r2SCAN+rVV10 predicts that amorphous Ta–Ti–La–O (18.8 at.% Ta, 8 at.% Ti, 4 at.% La and 69.1 at.% O) (remark: a learned potential made the glass) has an electronic contribution to the dielectric constant of 4.43 and an ε(0) of 21.2. r2SCAN+rVV10 gives amorphous Si31Al23Sr23Zr23 oxynitride with 44% N (remark: a learned potential made the glass) an electronic contribution to the dielectric constant of 3.90 and an ε(0) of 12.4. r2SCAN+rVV10 predicts that amorphous GeSbTeSe (atomic ratio Ge:Sb:Te:Se = 10:25:10:55) (remark: a learned potential made the glass) has an electronic contribution to the dielectric constant of 9.42 and an ε(0) of 22.4. r2SCAN+rVV10 gives amorphous Ti–Ba–O (29.1 at.% Ti, 6.4 at.% Ba and 64.5 at.% O) (remark: a learned potential made the glass) an electronic contribution to the dielectric constant of 4.73 and an ε(0) of 29.1. r2SCAN+rVV10 gives amorphous Al–Hf–O–N (41.2 at.% Al, 3.6 at.% Hf, 27.6 at.% O and 27.6 at.% N) (remark: a learned potential made the glass) an electronic contribution to the dielectric constant of 3.74 and an ε(0) of 10.2. r2SCAN+rVV10 predicts that amorphous Ta–Al–O (22.4 at.% Ta, 8.7 at.% Al and 68.9 at.% O) (remark: a learned potential made the glass) has an electronic contribution to the dielectric constant of 3.76 and an ε(0) of 13.6. r2SCAN+rVV10 predicts that amorphous Al–Y–O (27.2 at.% Al, 12.8 at.% Y and 60 at.% O) (remark: a learned potential made the glass) has an electronic contribution to the dielectric constant of 3.18 and an ε(0) of 11.5. r2SCAN+rVV10 predicts that amorphous Hf–Al–O–N (31.1 at.% Hf, 5.5 at.% Al, 49.5 at.% O and 14 at.% N) (remark: a learned potential made the glass) has an electronic contribution to the dielectric constant of 4.87 and an ε(0) of 21.6. r2SCAN+rVV10 gives amorphous Zn–In–Si–Mg–O (20.2 at.% Zn, 11.4 at.% In, 6.6 at.% Si, 5.7 at.% Mg and 56.1 at.% O) (remark: a learned potential made the glass) an electronic contribution to the dielectric constant of 3.72 and an ε(0) of 13.0. r2SCAN+rVV10 predicts that amorphous Ti80Nb14Pb6 oxide (remark: a learned potential made the glass) has an electronic contribution to the dielectric constant of 5.57 and an ε(0) of 33.3. r2SCAN+rVV10 gives amorphous In–Zn–O (23 at.% In, 21.2 at.% Zn and 55.8 at.% O) (remark: a learned potential made the glass) an electronic contribution to the dielectric constant of 4.54 and an ε(0) of 14.8. r2SCAN+rVV10 gives amorphous Si–B–O (22.4 at.% Si, 13.1 at.% B and 64.5 at.% O) (remark: a learned potential made the glass) an electronic contribution to the dielectric constant of 2.11 and an ε(0) of 3.58. r2SCAN+rVV10 gives amorphous Al–Si–Ba–O (28.2 at.% Al, 8.5 at.% Si, 1.9 at.% Ba and 61.3 at.% O) (remark: a learned potential made the glass) an electronic contribution to the dielectric constant of 2.66 and an ε(0) of 8.10. r2SCAN+rVV10 gives amorphous InGaZnO₄ (remark: a learned potential made the glass) an electronic contribution to the dielectric constant of 4.16 and an ε(0) of 13.8. r2SCAN+rVV10 predicts that amorphous Al–La–Ba–O–N (31.8 at.% Al, 6.7 at.% La, 6.3 at.% Ba, 37.5 at.% O and 17.7 at.% N) (remark: a learned potential made the glass) has an electronic contribution to the dielectric constant of 3.63 and an ε(0) of 12.6. r2SCAN+rVV10 gives amorphous Hf–Ti–O (26.3 at.% Hf, 7 at.% Ti and 66.7 at.% O) (remark: a learned potential made the glass) an electronic contribution to the dielectric constant of 4.59 and an ε(0) of 21.2. r2SCAN+rVV10 gives amorphous Si68B27Zr5 oxynitride with 59% N (remark: a learned potential made the glass) an electronic contribution to the dielectric constant of 3.42 and an ε(0) of 7.02. r2SCAN+rVV10 predicts that amorphous La–Zr–O–N (22.9 at.% La, 15.3 at.% Zr, 55.6 at.% O and 6.2 at.% N) (remark: a learned potential made the glass) has an electronic contribution to the dielectric constant of 4.68 and an ε(0) of 26.7. r2SCAN+rVV10 gives amorphous Ta–Zr–Hf–O (12.2 at.% Ta, 11.9 at.% Zr, 7.2 at.% Hf and 68.7 at.% O) (remark: a learned potential made the glass) an electronic contribution to the dielectric constant of 4.55 and an ε(0) of 22.0. r2SCAN+rVV10 predicts that amorphous AsS (atomic ratio As:S = 38:62) (remark: a learned potential made the glass) has an electronic contribution to the dielectric constant of 6.06 and an ε(0) of 8.72. r2SCAN+rVV10 gives amorphous Hf–Si–Al–O (28.6 at.% Hf, 3.4 at.% Si, 1.7 at.% Al and 66.4 at.% O) (remark: a learned potential made the glass) an electronic contribution to the dielectric constant of 4.12 and an ε(0) of 17.4. r2SCAN+rVV10 predicts that amorphous AsSeS (atomic ratio As:Se:S = 27:43:30) (remark: a learned potential made the glass) has an electronic contribution to the dielectric constant of 7.02 and an ε(0) of 9.25. r2SCAN+rVV10 predicts that amorphous SbTeSe (atomic ratio Sb:Te:Se = 36:38:26) (remark: a learned potential made the glass) has an electronic contribution to the dielectric constant of 15.9 and an ε(0) of 43.3. r2SCAN+rVV10 gives amorphous Si54K30B16 oxide (remark: a learned potential made the glass) an electronic contribution to the dielectric constant of 2.17 and an ε(0) of 5.61.